DFT results

Crystal; Space group; System; Theory; Remark; Result
hydroxylated monoclinic HfO₂(1̄11) slab carrying 2.3 bridging and 2.3 terminal OH groups per square nanometer; -; "band of the bend of OH bonded to two Hf (the 3rd highest in wavenumber of 5 such; one mode per cell) at the reacting site after the step (O)2HfCl2* + H2O → (O)2HfCl(OH)* + HCl (earlier: HfCl4 binds at O-H and loses Cl as HCl, then the grafted group loses Cl as HCl to another O-H), 1.3 nm² cell"; DFT (PBEsol); "not checked against measurements; the product may have lower forms"; infrared intensity (per cell, field normal to the surface) 76 km/mol
regular Ga-O bond near the a-HfO₂/a-InGaZnO₄ interface; -; 1.4 Å into the amorphous InGaZnO4 from interface 1, total charge 0, reaction: among the atoms of Ga-O + H2, a step that breaks Ga-H, Ga-H and O-H and forms Ga-H, Ga-H and O-H; HISS; "one path at one site in one model; not checked against measurements"; reaction energy (final less initial state) -0.41 eV
adsorbate-free Mo (110) facet; -; "surface Mo atom (bonded to 10 Mo, and to Cl of the adsorbate; level with the adsorbate-free surface's top heavy atom; one of 7 alike) beside reacted Si(nPr)Cl3 (split into C3H7Si (on Mo) and 3 × Cl (on Mo)), coverage 0.89 per nm²"; r²SCAN+rVV10; other products may be lower; "shortest bond length Mo-Mo 2.63 Å; longest bond length Mo-Mo 3.18 Å; bond length Mo-Cl (to the adsorbate) 2.59 Å"
decomposition of surface-bound SiH₄ to surface-bound SiH₃ and H on Rh(111) with 7.0 coadsorbed Cl atoms per nm²; -; 1.01 nm² cell; rev-vdW-DF2; "not checked against measurements; an adsorbed state may be short-lived; it may split as it lands"; reaction energy (each species adsorbed separately) -0.14 eV
Ru; P63/mmc; step along [0001] on the (10-10) surface, unreconstructed, terrace ending in a close pair of planes, one layer high, from the vicinal (2-1-10) surface with terraces 4.0 Å wide, lowest-energy edge termination in PBEsol, whose least coordinated atom is Ru with 7 neighbours; RPBE on rescaled PBEsol geometries; the same calculation in r2SCAN+rVV10 missed its lab check; "step formation energy per period 968 meV; step formation energy per length 225.2 meV/Å"
stack of monoclinic HfO2(010) between TiN(001) electrodes with 3.7 more O per nm²; -; interface 1; LAK; "one small model of the interface; the same calculation in HSE06 failed its lab check on electron barriers"; hole barrier from the Fermi level to the oxide's VBM 2.99 eV
dissociative electron attachment to gas-phase NH₂Br yielding H⁻ and NHBr; -; -; ωB97M-V//ωB97X-D3(BJ); not checked against measurements; thermochemical threshold energy at 0 K 3.21 eV
Ge; -; Ru(Ge) center, net spin 0 μB at charge 0 and 1 μB at charge -1; DD-r²SCAN; "one charge would lose its carrier to a band; such values missed their lab check"; "vertical photoionization energy (electron release from charge -1) 0.07 eV; vertical emission energy if radiative (hole capture at charge -1) 0.63 eV"
pristine GaN (101̄0) facet; -; "surface N atom (bonded to 3 Ga, and to Si of the adsorbate; 0.2 Å above the adsorbate-free surface's top heavy atom) beside the adsorbed product of the step SiMe3(NMe2) → SiMe3* + NMe2*, coverage 1.01 per nm²"; HSE06 ΔSCF on r²SCAN+rVV10 geometries; "its lab check passed, but had no case like this; the product may have lower forms"; "core-level N 1s binding energy (from the vacuum level of the adsorbate-free surface, calibrated to one measured line) 402.15 eV; core-level N 1s binding-energy shift (relative to the substrate's own line) 0.37 eV"
a-InGaZnO (In:Ga:Zn = 3:1:2); -; "Zn atom (bonded to 4 O; 3.70 Å from the defect) at an O vacancy (charge +2; the missing O was bonded to 1 In, 1 Ga and 2 Zn; nearest metals Ga at 1.9 Å, In at 2.4 Å, Zn at 2.4 Å, Zn at 2.9 Å and Zn at 3.0 Å)"; LAK on r²SCAN geometries; "such values missed their lab check; a learned potential made the glass; includes a lasting rearrangement of the glass"; quadrupole coupling C_Q of ⁶⁷Zn 17.1 MHz
Co₃(CO)₉Se in solid form; -; molecular crystal, space group P-1, 2 formula units per primitive cell; r²SCAN-D4//rev-vdW-DF2; the same calculation in rev-vdW-DF2 missed its lab check on differences between like compounds; "static sublimation energy (no vibrations) 101.1 kJ/mol; sublimation enthalpy at 298 K (estimated as the static energy minus 2RT) 96.1 kJ/mol; D4 dispersion part of the static sublimation energy 66.2 kJ/mol"
single layer of MoS₂ in which 2.9 S per nm² have been exchanged for Cl; -; removal of one surface atom as SCl2(g), 1.40 nm² cell; r²SCAN+rVV10; "not checked against measurements; an upper bound"; removal energy (at the easiest site found, with any ligands taken from the surface) 6.40 eV
aqueous-phase H₃O⁺-promoted hydrolysis of the Si–O linkage in Si(OCH₃)₂(CH₂CH₂CH₃)-OCH₃; -; 3 further explicit waters, etchant at 1 mol/L, associative path; LC-ωPBE-D3(BJ)/SMD//B3LYP-D4; "this method missed its lab check; the change with temperature is unreliable; probably too high, as the hydronium must stay beside the bond"; "log10 of the Eyring rate per bond in s⁻¹ (80 °C, 1 mol/L of etchant) -1.9; log10 of the Eyring rate per bond in s⁻¹ (160 °C, 1 mol/L of etchant) -0.9"
bare (110) face of tungsten; -; "reaction Hf(NMe2)4 → C8H23HfN4* + H* (by C-H scission; Hf(NMe2)4 = tetrakis(dimethylamido)hafnium) at a full inhibitor layer of chlorotrimethylsilane (bound by SiMe3Cl → SiC3H9* + Cl*; 2.0 per nm²), less one molecule per cell,, 1.48 nm² cell"; rev-vdW-DF2//r²SCAN+rVV10; "not checked against measurements; the inhibitors move aside, over an unknown barrier"; reaction energy (from the separated reactants to the adsorbed products) -2.28 eV
gaseous MnCp(OH); -; name: (cyclopentadienyl)(hydroxo)manganese; r²SCAN-D4//ωB97X-D3(BJ); not checked against measurements; "vertical ionization energy 7.55 eV; adiabatic ionization energy 7.34 eV; vertical electron affinity 0.12 eV; adiabatic electron affinity 0.31 eV; anion vertical detachment energy 0.55 eV"
protonolysis reaction AlF₃(g) + CH₃OH(g) → Al(CH₃O)F₂(g) + HF(g); -; -; ωB97X-D3(BJ); -; "reaction entropy at 298 K and 1 bar 4.3 J/(mol K); zero-point contribution to the reaction enthalpy -5.8 kJ/mol"
CH₂CCH₂* → CH₂CCH* + H* on the Al-terminated θ-CuAl₂(001) surface; -; -; RPBE//rev-vdW-DF2; not checked against measurements; reaction energy (each species adsorbed separately) 0.30 eV
m-Hf₀.₅Zr₀.₅O₂ (001) slab in vacuum (P21/c, 8 cation layers); -; Hf and Zr in alternate planes, with 2 H2O taken up on each face per 27 Å² cell; LDA on r²SCAN+rVV10 geometries; the same calculation in r2SCAN+rVV10 missed its lab check; "surface energy (mean of both faces, relative to the crystal and free H2O at 0 K) -0.4 J/m2; energy change from the bare film (per H2O taken up, negative if favorable) -1.916 eV"
one Mo atom on free-standing monolayer 1H-MoSe2 with a vacancy of one Mo and three of its Se neighbours (cut from the upper face); -; -; RPBE on r²SCAN+rVV10 geometries; "the same calculation in r2SCAN+rVV10 missed its lab check; a lower path may be missing"; "energy relative to the free atom (at the transition state for passing through) -5.08 eV; energy relative to an adatom on the pristine sheet (at the transition state for passing through) -4.60 eV"
AlN; P63mc; ordered alloy with Si on 1 of 8 N sites, wurtzite structure, neutral Al8N7Si cell of symmetry P3m1, in tension along [0001], other stresses relaxed; DFT (r2SCAN); run without spin, though a magnetic state lies lower at the highest stress; "true tensile stress (at 1% tensile strain) 3.01 GPa; true tensile stress (at 2.5% tensile strain) 7.48 GPa; true tensile stress (at 5% tensile strain) 14.5 GPa; true tensile stress (at 7.5% tensile strain) 20.8 GPa; true tensile stress (at 8.8% tensile strain) 23.2 GPa; true tensile stress (at 10% tensile strain) 25.4 GPa"
bimolecular oxidative-addition reaction between W(CO)₅(g) and CH₃CH₂I(g) producing W(C₂H₅)I(CO)₅(g); -; -; ωB97X-D3(BJ); -; "Hirshfeld charge on the W in the first reactant 0.13 e; C-I distance (reacting bond in the second reactant) 2.13 Å; C-I Mayer bond order (reacting bond in the second reactant) 1.03; Hirshfeld charge on the C at the reaction site in the second reactant -0.08 e"
TiSi₂; Fddd; randomly placed interstitial H atoms, 11.9 per 100 lattice sites; DFT (PBEsol); -; "shortest distance from H to the nearest H 2.36 Å; shortest distance from H to the nearest Ti 1.80 Å; shortest distance from H to the nearest Si 1.68 Å; shortest distance from Ti to the nearest Ti 3.14 Å; shortest distance from Ti to the nearest Si 2.47 Å; shortest distance from Si to the nearest Si 2.41 Å"
reaction GaHI₂(g) + e⁻ → GaHI⁻(g) + I(g); -; -; B2GP-PLYP-D3(BJ)//ωB97X-D3(BJ); not checked against measurements; thermochemical threshold energy at 0 K 0.96 eV
beta-Ga₂O₃; C2/m; Mo(Ga) center, in its lowest form at each charge; DFT (r2SCAN); "the supercell may bias an open shell's anisotropy; not checked against measurements"; "slope of the formation energy with tensile biaxial strain in the (001) plane (charge +1, Fermi level at the valence band top) -76 meV/%; slope of the formation energy with tensile strain under uniaxial stress along [100] (charge +1, Fermi level at the valence band top) -2 meV/%"
isolated Cu adatom at a close-packed step edge of Ir(100); -; -; transition-state theory on PBEsol with r²SCAN+rVV10's prefactor; the same calculation in r2SCAN+rVV10 missed its lab check on barriers; "rate per path of descending the step by a hop (25 °C) 0.00028 s⁻¹; rate per path of descending the step by a hop (100 °C) 0.49 s⁻¹; rate per path of descending the step by a hop (250 °C) 2400 s⁻¹; rate per path of descending the step by a hop (400 °C) 270000 s⁻¹"
a-InGaZnO (In:Ga:Zn = 1:3:2); -; "Zn atom (bonded to 4 O; 3.90 Å from the defect) at an O vacancy holding one H (charge +1; as H on metal; the missing O was bonded to 1 In and 2 Ga; nearest metals Ga at 1.9 Å, Ga at 1.9 Å, In at 2.7 Å, Zn at 3.4 Å and In at 3.5 Å)"; HSE06 on r²SCAN geometries; "such values missed their lab check; a learned potential made the glass"; quadrupole coupling C_Q of ⁶⁷Zn -20.7 MHz
the aqueous cleavage of the Si-O bond of Si(OH)F2-OSi(OH)3 (a cluster model of SiO2) by water (helped by H3PO4); -; 3 further explicit waters, etchant at 1 mol/L, associative path; LC-ωPBE-D3(BJ)/SMD//B3LYP-D4; "this method missed its lab check; in ωB97M-V/SMD it lies below a neighboring minimum, so is no barrier from that side"; Gibbs energy of the third transition state relative to the separated reactants (H transfer, 25 °C) 40.4 kJ/mol
the gas-phase reaction SiH3(NEt2) + H2O → SiH3(OH) + HNEt2; -; -; ωB97M-V//PBE0-D3(BJ); not checked against measurements; "reaction enthalpy at 298 K -41.3 kJ/mol; Gibbs energy of reaction at 298 K and 1 bar -45 kJ/mol; Gibbs energy of reaction at 500 K and 1 bar -49 kJ/mol; Gibbs energy of reaction at 700 K and 1 bar -53 kJ/mol"
InMe3 adsorbed on fluorinated rutile SnO2(110), with 4.7 terminal F and 4.7 bridging F per nm²; -; coverage 0.78 per nm², reacted: split into InC2H6 (on F) and CH3 (on F), 1 In-C bond opened; r²SCAN+rVV10; electrons probably enter the slab's conduction band, so it's sensitive to the cell and method; "net Bader charge on the adsorbate's original atoms 1.57 e; vacuum level shift on adsorption -3.19 eV"
free pair of neutral indium atoms; -; lowest electronic state found, relative to the separate atoms; scalar-relativistic LDA; not checked against measurements; "interaction energy (0.35 Å apart) 9036.3 eV; interaction energy (0.4 Å apart) 6255.9 eV; interaction energy (0.45 Å apart) 4536.4 eV; interaction energy (0.5 Å apart) 3380.3 eV; interaction energy (0.6 Å apart) 1920.5 eV; interaction energy (0.7 Å apart) 1104.4 eV"
Si(111) with one H bonded to every outermost Si atom; -; "etch step (*Si)2SiCl2 + Cl2(g) → (*Si)SiCl3 + *SiCl (Cl2 breaking the Si-Si back bond; once the site has reacted with 1 HCl), 1.15 nm² cell"; ωB97M-V//r²SCAN+rVV10; "not checked against measurements; a ligand bridges two atoms, which the equation doesn't show; other bonds change too"; reaction energy (from the separated reactants to the product) -0.90 eV
amorphous SiO₂ with 4.1 OH per 100 Å² of surface; -; reaction OH* + CF3C2H4SH → C3H4F3S* + H2O, 1.45 nm² cell; optB88-vdW//r²SCAN+rVV10; "not checked against measurements; one patch of a glass that a learned potential made; the slab has a lower form"; "reaction energy (from the separated reactants to the adsorbed products) 0.02 eV; reaction energy (from the separated reactants to the separated products) 0.17 eV; desorption energy of the gaseous product 0.15 eV"